DFT results

When B6Ba2CaO12 [R-3] is calculated with r²SCAN, the 5p-projected electron count per Ba site in the occupied bands is 5.9, the centre of gravity of the occupied Ba 5p states with respect to the top of the valence band is -10.00 eV, the 2p-projected electron count per B site in the occupied bands is 1.1, the centre of gravity of the occupied B 2p states with respect to the top of the valence band is -4.70 eV, the 2p-projected electron count per O site in the occupied bands is 5.0 and the centre of gravity of the occupied O 2p states with respect to the top of the valence band is -2.64 eV.